Computed values

LaBi3O4Cl4 (Amm2); DFT (r2SCAN); density-of-states mass of conduction electrons: 0.37 m_e; conduction band effective density of states Nc at room temperature: 5.6e+18 cm^-3; splitting between the lowest and second-lowest conduction bands: 1.50 eV; hole eff. mass: 1.9 m_e; density of states effective mass of holes: 3.8 m_e; effective valence band density of states (300 K): 1.9e+20 cm^-3
orthorhombic nickel platinum germanide NiPtGe2 (Pmc2_1); DFT (r2SCAN); worst-axis resistivity scaling figure of merit ρ0 × λ: 27.3 ×10⁻¹⁶ Ω m²
tetragonal RaCoCm2S5 (I4/mcm); DFT (r2SCAN); hull distance: 12 meV/atom; E_coh: 5.08 eV/atom; density ρ: 7.50 g/cm^3; net magnetic moment: 0.00 μB per formula unit; formation energy E_f calculated with spin–orbit coupling (SOC): -1.893 eV/atom
Li7USe6 (R3); DFT (r2SCAN); shortest Li–Se bond length: 2.52 Å; shortest U–Se bond length: 2.75 Å
Ag2MoO5 (C2/c); DFT (r2SCAN); ΔEf: -1.08 eV/atom
tetragonal Ti2MoIr intermetallic (P4/mmm); DFT (r2SCAN); Fermi-level DOS including spin-orbit effects: 0.63 per eV per atom
monoclinic Ni2RhZn2 intermetallic (C2/m); DFT (r2SCAN); electric field gradient Vzz at Zn: 2.66 ×10²¹ V/m²; (Vxx − Vyy)/Vzz at the Zn site: 0.35; magnitude of the Zn quadrupole coupling constant: 7.85 MHz; highest ν_NQR(Zn): 2.30 MHz
Ba3SrAs2N (Immm); r2SCAN+rVV10; electric field gradient Vzz at Sr: -15.1 ×10²¹ V/m²; (Vxx − Vyy)/Vzz at the Sr site: 0.16; magnitude of the Sr quadrupole coupling constant: 112 MHz; highest ν_NQR(Sr): 18.6 MHz; electric field gradient Vzz at As: -2.89 ×10²¹ V/m²; (Vxx − Vyy)/Vzz at the As site: 0.01
TaRu3P2 (Pmc21); DFT (r2SCAN); calculated electronic band gap Eg with SOC included: 0.00 eV
orthorhombic magnesium cadmium oxide MgCd2O3 (Cmc2_1); DFT (r2SCAN); elastic modulus c44: 30.1 GPa; elastic modulus c55: 29.2 GPa; elastic modulus c66: 24.4 GPa
AgAlSiO4 (I-4); r2SCAN + SOC; r²SCAN bandgap including SOC: 2.67 eV
Ba3Al2Sb4 (Pnma); r2SCAN+rVV10; ΔEf: -0.95 eV/atom
Sr2Au2In (P4/mbm); DFT (r2SCAN); mean Bader charge on strontium atoms: 1.38 e; mean Bader charge on gold atoms: -1.18 e; mean Bader charge on indium atoms: -0.39 e
tetragonal SrAgIn6 intermetallic (P4/mmm); DFT (r2SCAN); In–In nearest-neighbor distance: 2.76 Å; shortest Ag–In bond length: 2.89 Å; shortest Sr–In bond length: 3.75 Å
monoclinic sodium gallium sulfide Na3GaS3 (P2_1/c); DFT (r2SCAN); mean Bader basin volume V_Bader of Na: 9.9 Å^3; mean Bader basin volume V_Bader of Ga: 12.1 Å^3; mean Bader basin volume V_Bader of S: 38.2 Å^3
trigonal YPdPtAl intermetallic (P-3m1); DFT (r2SCAN); calculated band gap Eg: 0.00 eV
MnTaSe4 (P2/m); r2SCAN+rVV10; ΔEf: -0.79 eV/atom
orthorhombic Sc6Co2Au intermetallic (Immm); DFT (r2SCAN); N_3d(EF) of Sc in states/(eV·Sc atom): 0.81; N_3d(EF) of Co in states/(eV·Co atom): 0.52; N_5d(EF) of Au in states/(eV·Au atom): 0.067
tetragonal scandium silver antimonide ScAgSb2 (P4/nmm), 121Sb Mössbauer spectroscopy; DFT (r2SCAN); average isomer shift relative to InSb: -0.36 mm/s
monoclinic BiLa4Sb2N2 (C2/m); r2SCAN+rVV10; reflectivity at 450 nm: 36 %; reflectivity at 550 nm: 39 %; reflectivity at 633 nm: 39 %; reflectivity at 650 nm: 39 %
rhombohedral LiK2AsBr6 (R-3); r2SCAN+rVV10 shifted to the HSE06 gap; zero-frequency electronic refractive index: 2.11; optical dielectric constant: 4.44; refractive index at 589 nm: 2.24; static electronic birefringence: 0.001; 589 nm birefringence: 0.013; Abbe number: 10
hexagonal Mg3Ir2PtIn3 intermetallic (P-62m), 193Ir Mössbauer spectroscopy; DFT (r2SCAN); isomeric shift of iridium referred to Ir metal: -0.69 mm/s
monoclinic silver copper iron fluoride AgCuFeF6 (C2/c); r2SCAN+U; elastic modulus c46: -4.3 GPa
Y4SiSe3 (Cmmm); DFT (r2SCAN); mean Bader charge on yttrium atoms: 1.73 e; mean Bader charge on silicon atoms: -2.23 e; mean Bader charge on selenium atoms: -1.56 e